[HSE06 ΔSCF on r²SCAN geometries] zincblende gallium phosphide [No. 216], magnesium on the gallium site next to silicon on the gallium site, charge 0, atom: P with 1 Si at 2.24 Å, 2 Ga at 2.37 Å and 1 Mg at 2.50 Å, 2.2 Å from the defect (remark: such values missed their lab check, which had only other elements; one k-point can split like atoms by about 0.3 eV): P 2p core-level shift relative to the perfect crystal = -0.04 eV